Simulation summary

| Formula | Method | Remark | Result |
|---|---|---|---|
| V/TiN(111) (Ti-terminated, clean), single adatom | r2SCAN+rVV10 | this method missed its lab check on barriers; the program warned about an electronic state; the slab's magnetism may be an artefact | hopping diffusion barrier in the easiest direction 0.130 eV |
| Mn adatom on single-layer 1T-HfSe2 | r2SCAN+rVV10 | this method missed its lab check on barriers; may depend on the cell and k-mesh | hopping diffusion barrier in the easiest direction 0.543 eV |
| Co monomer on a monolayer of Pd strained pseudomorphically to Cu(100) | RPBE | not checked against measurements; the adatom is partly embedded, or the surface buckles under it; probably depends on the cell's size; the added element's arrangement is assumed | hopping diffusion barrier in the easiest direction 0.498 eV; barrier for exchange with a surface atom 0.799 eV |
| W monomer on Ta(100) | r2SCAN+rVV10 | this method missed its lab check on barriers | hopping diffusion barrier in the easiest direction 1.500 eV; barrier for exchange with a surface atom 2.092 eV |
| a single Ag adatom on Pt(100) | RPBE | the same calculation in r2SCAN+rVV10 missed its lab check on barriers | hopping diffusion barrier in the easiest direction 0.419 eV; barrier for exchange with a surface atom 0.786 eV |
| individual osmium atom on otherwise adsorbate-free W2N(001) with a tetragonal β-Mo2N-type lattice | r2SCAN+rVV10 | this method missed its lab check on barriers; the adatom is metastable, as it's lower once it enters or rearranges the surface; the slab's magnetism may be an artefact; the surface is metastable, as it has a lower form | hopping diffusion barrier in the easiest direction 1.429 eV |
| a single Pb adatom on graphene | r2SCAN+rVV10 | this method missed its lab check on barriers | hopping diffusion barrier in the easiest direction 0.012 eV |
| isolated Ru_ad on H:Si(100)-(2×1) (one Si–H bond per dimer atom) | HSE06//r2SCAN+rVV10 | the same calculation in r2SCAN+rVV10 missed its lab check on barriers; the adatom is metastable, as it's lower once it enters or rearranges the surface; it may sink or react before it hops; it lies within the top layers, so is no ordinary adatom; functionals disagree on its spin | hopping diffusion barrier in the easiest direction 0.964 eV; hopping diffusion barrier in the second easiest direction 1.354 eV |
| Ag monomer on Mg(0001) | DFT-PBEsol | the same calculation in r2SCAN+rVV10 missed its lab check on barriers | hopping diffusion barrier in the easiest direction 0.015 eV |
| a single Ga adatom on bare AlN(10-10) | DFT-PBEsol | the same calculation in r2SCAN+rVV10 missed its lab check on barriers | hopping diffusion barrier in the easiest direction 0.110 eV |
| a single Cr adatom on Al(110) | r2SCAN+rVV10 | this method missed its lab check on barriers; the adatom is metastable, as it's lower once it enters or rearranges the surface | hopping diffusion barrier in the easiest direction 0.498 eV; hopping diffusion barrier in the second easiest direction 1.225 eV; barrier for exchange with a surface atom 0.306 eV |
| single P atom adsorbed on monolayer hexagonal BN | HSE06//r2SCAN+rVV10 | the same calculation in r2SCAN+rVV10 missed its lab check on barriers; functionals disagree on its spin | hopping diffusion barrier in the easiest direction 0.003 eV |
| isolated Co adatom on monolayer WSe2 under 1.5% biaxial tensile strain | DFT-PBEsol | the same calculation in r2SCAN+rVV10 missed its lab check on barriers; the adatom is metastable, as it's lower once it enters or rearranges the surface; it may sink or react before it hops | hopping diffusion barrier in the easiest direction 1.005 eV |
| single W adatom on clean TaC(100) | r2SCAN+rVV10 | this method missed its lab check on barriers | hopping diffusion barrier in the easiest direction 0.332 eV |
| Os adatom on single-layer 1T-PtSe2 | rev-vdW-DF2 | the same calculation in r2SCAN+rVV10 missed its lab check on barriers; the adatom is metastable, as it's lower once it enters or rearranges the surface; it may sink or react before it hops; assumes that the spin changes freely along the path; functionals disagree on its spin | hopping diffusion barrier in the easiest direction 1.254 eV |
| a single Pb adatom on bare β-Mo2N(001) | rev-vdW-DF2 | the same calculation in r2SCAN+rVV10 missed its lab check on barriers | hopping diffusion barrier in the easiest direction 0.806 eV |